DFT (r2SCAN) gives Ba2Pt3AgGe4 (P-4m2, No. 115) a plasma frequency of 4.14 eV, a rms Fermi velocity of 5.31 ×10⁵ m/s, a resistivity times mean free path of 16.0 ×10⁻¹⁶ Ω m², a lowest plasma frequency of 2.93 eV, a highest plasma frequency of 4.63 eV and a resistivity times mean free path along best axis of 12.6 ×10⁻¹⁶ Ω m².